Simulation summary

Crystal & Symmetry & System & Theory & Remark & Surface formation energy [J/m^2] \\
\hline
CoNiCu(11$\bar{2}$0) & P3m1 & 4.9 Å film & MACE-MPA-0 (machine-learned potential) & - & 2.1 \\
Sn3SeTe2 & P-3m1 & (11-20) surface, 8.9 Å film & PBEsol & doubtful: it includes the strain energy of another functional's geometry & 0.4 \\
S phase (MgCuAl$_{2}$) & - & (001) facet, 7.1 Å film & PET-MAD-S 1.6 (machine-learned potential) & - & 1.5 \\
HfO2 & Pca21 & (100) surface, 10.4 Å film & r2SCAN & doubtful: it includes the strain energy of another functional's geometry & 1.6 \\
WMo$_{2}$(100) & Fmmm & 6.3 Å film & PBEsol & - & 3.8 \\
Zn5SSe2Te2 & R3m & (11-20) surface, 8.1 Å film & PBEsol & - & 0.3 \\
orthorhombic platinum silicide(001) & - & 5.9 Å film & PET-MAD-S 1.6 (machine-learned potential) & - & 1.5 \\
HfSnO$_{4}$(100) & Cmmm & 6.7 Å film & rSCAN & doubtful: it includes the strain energy of another functional's geometry & 1.1 \\